Calculated properties

triclinic LiI2 (P-1) | HSE06 | theoretical energy gap 2.21 eV
monoclinic K2CaZrS4 (P2/m) | HSE06 | ⟨dNN⟩ (Ca site, 6-fold coordination) 2.806 Å